Computed values

strontium hexafluorozirconate (Cmme); r2SCAN; ΔHf -4.16 eV per atom
anti-Th3P4-type Tb4Bi3; r2SCAN+rVV10; ΔHf -0.96 eV per atom
Cu2AlSi2 (P4/nmm); r2SCAN; ΔHf 0.13 eV per atom
Ca2Sn3O8 (C2/m); HSE06; ΔHf -2.16 eV per atom
Sr3Cu4As4 (P-3m1); r2SCAN; ΔHf -0.75 eV per atom
Nd5O4(TeO3)2Cl3 (C2/m); r2SCAN+rVV10; ΔHf -2.90 eV per atom
Hf4CoN2 (Cmcm); r2SCAN; ΔHf -1.27 eV per atom
CaLa2Bi2 (I4/mmm); r2SCAN; ΔHf -1.05 eV per atom
Y2MoRu3 (P6_3/mmc); r2SCAN+rVV10; ΔHf -0.26 eV per atom
Ba2CdGa7 (P-4m2); r2SCAN; ΔHf -0.48 eV per atom
Ag2CdSiTeSe3 (Cm); r2SCAN+rVV10; ΔHf -0.34 eV per atom
AlSiCN (P3m1); optB86b-vdW; ΔHf -0.88 eV per atom
DyCuOSe (P4/nmm); r2SCAN+rVV10; ΔHf -2.25 eV per atom
YBO3 (R-3c); HSE06; ΔHf -3.24 eV per atom
Pr2C2H (C2/m); r2SCAN; ΔHf -0.41 eV per atom
NbTe2 (P63mc); vdW-DF3-opt2; ΔHf -0.44 eV per atom
Sr3BiO (Pm-3m); r2SCAN+rVV10; ΔHf -1.69 eV per atom
TeSe5 (C2); rev-vdW-DF2; ΔHf -0.01 eV per atom
La12Ni6Sb (Im-3); r2SCAN; ΔHf -0.35 eV per atom
K4U5O15(TeO3)2 (P-1); r2SCAN; ΔHf -2.74 eV per atom
15R-zinc sulphide; HSE06+D3; ΔHf -0.96 eV per atom; vs observed: ZnS (zincblende, F-43m): formation enthalpy = -206 kJ/mol (298.15 K)
SrCu2O2 (I41/amd); r2SCAN+U; ΔHf -1.61 eV per atom
AgSn2Te3 (P-3m1); r2SCAN; ΔHf -0.21 eV per atom
GaOsO4 (P21/c); r2SCAN; ΔHf -1.50 eV per atom